Simulation summary

r²SCAN on r²SCAN+rVV10 geometries predicts that a C atom (in a molecule with no bond to the surface; bonded to 3 H and C; C-C 1.51 Å; one of 3 alike) of intact adsorbed Zr(NEtMe)4 on α-cristobalite SiO<sub>2</sub>(101) surface with 4.9 single silanol groups per nm² (coverage 0.61 per nm²) (remark: at best metastable, as a reacted form is lower) has a C Bader charge (ground state) of 0.02 e, a final-state Bader charge of C, including the core-hole charge of -1.09 e, an adsorbate's uptake of Bader electrons in response to core ionisation (overstates the charge transfer) of 0.06 and a range of initial-state C 1s core-level shifts among like atoms (max − min) of 0.22 eV.